Computed values

crystal	symmetry	case	functional	remark	calculated band gap [eV]
LaAuGaAl2	Imm2	(100) surface, 8.6 Å film	r2SCAN+SOC	-	0.0
InAg₂Ca	-	(101̄0)-cut slab, ca. 8 Å thick, in the ordered crystal's own setting, outermost Ag sites occupied by Cu	HSE06	-	0.0
La2FeGe4	Amm2	(110) surface, 7.6 Å film	r2SCAN	-	0.0
ZnNi₂Co	No. 166	(112̄0) surface plane, thickness t = 7.5 Å	PBEsol	-	0.0
Mg2Ag2In	-	(100) film, about 8 Å thick (on the ordered crystal's own axes), with Hg for the outermost Ag	HSE06	-	0.0
GaIr₂YCa	No. 44	(100) surface plane, thickness t = 10.1 Å	HSE06	-	0.0
AuAg₃Pd₂Cr₂	No. 69	-	LDA	-	0.0
ordered W₀.₅Mo₀.₅S₁.₅Se₀.₅	No. 10	2D sheet, 1 ML	HSE12s	-	2.1
Au₅Hf	No. 65	(010) surface plane, thickness t = 18.1 Å	HSE06	-	0.0
ordered In₀.₅Ga₀.₅P₀.₅Sb₀.₅	No. 8	(010) surface plane, thickness t = 8.5 Å	HSE06	-	1.6
AgNa₄I₅	No. 166	(112̄0) surface plane, thickness t = 8.9 Å	HSE06	-	3.7
dirubidium oxide (Rb₂O)	-	(101̄0)-cut slab, about 14 Å thick, with sodium in place of the outermost rubidium	HSE06	-	1.1
americium oxychloride (AmOCl)	No. 129	(101) surface plane, thickness t = 10.2 Å	HSE06	doubtful	2.0
Ti₂CaN₃	No. 71	-	PBEsol	-	0.0
Co₃Fe₄	-	(001)-cut slab, ~10 Å thick ({100} of the parent cubic lattice), outermost Fe replaced by Ru	LDA	-	0.0
TiRu2Ge	Fm-3m	(110) surface, 8.5 Å film	HSE06	-	0.0